DFT results

r²SCAN run on O-vacancy defect with 2 added H near the interface of amorphous SiO2 on amorphous InGaZnO4, model 2, 1.2 angstroms inside the InGaZnO4 (amorphous) from interface 1 (remark: one site in one model; the defect moves or rebonds away from this site; an unsure charge correction; a lower structure may be missing; the passivant doesn't stay bonded at the defect; not checked against measurements) finished: binding energy (positive if bound) relative to 2 free H atoms (Fermi level at the VBM of amorphous InGaZnO4) = 8.42 eV, binding energy (positive if bound) relative to 2 free H atoms (Fermi level at mid-gap of amorphous InGaZnO4) = 6.91 eV, binding energy (positive if bound) relative to 2 free H atoms (Fermi level at the CBM of amorphous InGaZnO4) = 5.40 eV
r²SCAN run on an O vacancy with added 2 H near the interface of amorphous SiO2 on β-Ga2O3(-201), 1.0 Å into the β-Ga2O3 from interface 1 (remark: one site in one model; the passivant doesn't stay bonded at the defect; its depth differs with its charge; not checked against measurements) finished: binding energy (positive if bound) relative to 2 free H atoms (charge +2 before and after) = 7.14 eV, binding energy (positive if bound) relative to 2 free H atoms (Fermi level at mid-gap of β-Ga2O3) = 7.14 eV
HSE06 run on an O vacancy with added 2 H near the interface of HfO2 on Ge(001), 0.4 Å into the amorphous HfO2 from interface 1, the upper (001) face of Ge against HfO2 (remark: one site in one model; the passivant doesn't stay bonded at the defect; not checked against measurements) finished: binding energy (positive if bound) relative to 2 free H atoms (Fermi level at the VBM of Ge) = 6.73 eV, binding energy (positive if bound) relative to 2 free H atoms (Fermi level at mid-gap of Ge) = 6.07 eV
HISS run on O vacancy decorated with 2 H atoms near the amorphous Al2O3/amorphous SiO2 interface, 5.2 angstroms inside the Al2O3 (amorphous) from interface 1 (remark: one site in one model; includes a wider rearrangement of the stack; the passivant doesn't stay bonded at the defect; not checked against measurements) finished: binding energy (positive if bound) relative to 2 free H atoms (charge +1 before and after) = 3.94 eV
r²SCAN run on V_O carrying 2 extra H atoms near the amorphous SiO2/orthorhombic Hf0.5Zr0.5O2(100) interface, 0.6 angstroms inside the SiO2 (amorphous) from interface 1 (remark: one site in one model; includes a wider rearrangement of the stack; the passivant doesn't stay bonded at the defect; not checked against measurements) finished: binding energy (positive if bound) relative to 2 free H atoms (Fermi level at the VBM of orthorhombic Hf0.5Zr0.5O2) = 8.97 eV
HISS run on an In vacancy with added 2 H near the interface of amorphous HfO2 on amorphous In2O3, 0.8 Å into the amorphous In2O3 from interface 1 (remark: one site in one model; not checked against measurements) finished: binding energy (positive if bound) relative to 2 free H atoms (charge +1 before and after) = 9.22 eV, binding energy (positive if bound) relative to 2 free H atoms (charge -1 before and after) = 9.68 eV, binding energy (positive if bound) relative to 2 free H atoms (Fermi level at the CBM of amorphous In2O3) = 7.52 eV
HSE06 run on an O vacancy with added 2 H near the interface of SiO2 on the polar faces of 4H-SiC, 2.6 Å into the amorphous SiO2 from interface 1, the Si face, (0001), of 4H-SiC against SiO2 (remark: one site in one model; includes a wider rearrangement of the stack; its rebonding leaves an atom further out short of a bond; not checked against measurements) finished: binding energy (positive if bound) relative to 2 free H atoms (charge +2 before and after) = 5.66 eV, binding energy (positive if bound) relative to 2 free H atoms (Fermi level at the VBM of 4H-SiC) = 5.66 eV
HISS run on missing oxygen atom with 2 added hydrogen atoms near the GaN(0001)/Al2SiO5 interface, amorphous Al2SiO5 on GaN(0001) (Ga face), interface no. 1, 0.8 Å from the interface into the Al2SiO5 (remark: one site in one model; not checked against measurements) finished: binding energy (positive if bound) relative to 2 free H atoms (Fermi level at the CBM of GaN) = 4.17 eV